Calculated properties

Task: estimate the TASK result for the C_Si defect near the polar-face SiO₂/4H-SiC interface (depth 5.2 Å in a-SiO₂ from interface 2 with the C face (000-1) of 4H-SiC, site with 4 O neighbours) (remark: one site in one model; a metastable level in HSE06; not converged with the cell's size; the same calculation in HSE06 missed its lab check).
Answer: defect level (-1/-2) above EV of 4H-SiC 2.11 eV